Compound & System & Functional & Calculated band gap E_g [eV] \\
\hline
lead selenide & slab cut parallel to the (110) plane, around 9 angstroms thick, outermost lead swapped out for tin & GGA-PBE & 0.90 \\